- Mo2Se3Te (space group P-6m2), Cl substituting for Te, 1 in 6: DD-r2SCANH calculated E_LUMO − E_HOMO 0.000 eV, max. atomic spin moment m_s 0.179 μB
- FeSeO3F (space group P21/c), neutral Se vacancy, 48-atom cell: SOGGA11-X (remark: not the ground state) calculated E_LUMO − E_HOMO 2.831 eV, net spin magnetic moment per cell 40 μB, max. atomic spin moment m_s 4.356 μB
- Cd7HgS6Te2 (space group P3m1, #156), S-site P (site 1 of 6), 1/18 substitution: rev-vdW-DF2 calculated E_LUMO − E_HOMO 0.000 eV
- CaC4O4 (space group I41/amd), neutral O vacancy, 36-atom cell: r²SCAN calculated E_LUMO − E_HOMO 1.784 eV
- Hf2SeTe3 (space group P-3m1, #164): LDA calculated E_LUMO − E_HOMO 0.000 eV
- CuP2 (space group P21/c, #14), neutral Cu-on-P antisite defect (5-fold site), 24-atom host supercell: r²SCAN calculated E_LUMO − E_HOMO 0.000 eV
- Bi8Se3 (space group C2/m, #12), Se-site S (6-fold site), 1/9 substitution: rVV10 calculated E_LUMO − E_HOMO 0.000 eV
- W2CrSe4Te2 (space group P3m1, #156), Se-site As (site 1 of 4), 1/16 substitution: HSE06 (remark: doubtful: the moment doesn't fit the electron count, so bands are partly filled on this k-mesh) calculated E_LUMO − E_HOMO 0.000 eV, net spin magnetic moment per cell 12.5 μB, max. atomic spin moment m_s 3.325 μB
- BeHg6Te7 (space group R3, #146): optB86b-vdW calculated E_LUMO − E_HOMO 0.000 eV
- Ga5SiP2As3Sb (space group P1, #1), two solute atoms near each other: optB88-vdW calculated E_LUMO − E_HOMO 0.000 eV
- In5AlPSb5 (space group P1, #1), neutral O interstitial, 36-atom host supercell: LDA calculated E_LUMO − E_HOMO 0.069 eV
- InGaAlAs3 (space group P3m1, #156), As-site Sn (next to 1 Al and 3 Ga), 1/12 substitution: PBEsol calculated E_LUMO − E_HOMO 0.000 eV
- SrSbAsO6 (space group P312), neutral As interstitial, 27-atom cell: PBEsol calculated E_LUMO − E_HOMO 0.367 eV
- Hf3TiS2Se6 (space group P3m1), neutral Hf vacancy (site 1 of 3), 48-atom cell: rVV10 calculated E_LUMO − E_HOMO 0.000 eV
- MgCu2GeTe4 (space group I-42m), Pb substituting for Cu, 1 in 10: TM calculated E_LUMO − E_HOMO 0.000 eV
- Al7SiP6As2 (space group Imm2), far pair: HSE06 calculated E_LUMO − E_HOMO 0.000 eV
- CaF2 (space group Fm-3m), Nb substituting for Ca, 12.5% Nb: DSH (remark: doubtful: the cell's symmetry or starting geometry may have kept it from a lower structure) calculated E_LUMO − E_HOMO 3.466 eV
- SbTe (space group P-3m1, #164), Sb-site Fe (site 2 of 3), 1/24 substitution: HSE06 (remark: doubtful: the moment doesn't fit the electron count, so bands are partly filled on this k-mesh) calculated E_LUMO − E_HOMO 0.000 eV, net spin magnetic moment per cell 4.5 μB, max. atomic spin moment m_s 3.506 μB
- SnGe9Si2 (space group P-4m2, #115), neutral F interstitial, 48-atom host supercell: PBEsol calculated E_LUMO − E_HOMO 0.000 eV
- Ge2Si (space group P31m, #157), neutral missing Si atom, 36-atom host supercell: PBEsol calculated E_LUMO − E_HOMO 0.000 eV
- hexagonal WSi2 (space group P6222), Ir substituting for W, 1 in 9: mBJ calculated E_LUMO − E_HOMO 0.000 eV
- SrCo2N2 (space group I4/mcm), neutral Sr vacancy, 30-atom cell: HSE06 calculated E_LUMO − E_HOMO 0.000 eV
- In5AlN5As (space group P3m1, #156), neutral O interstitial, 36-atom host supercell: PBEsol calculated E_LUMO − E_HOMO 0.000 eV
- fischesserite Ag3AuSe2, Se-site P, 1/8 substitution: WC calculated E_LUMO − E_HOMO 0.000 eV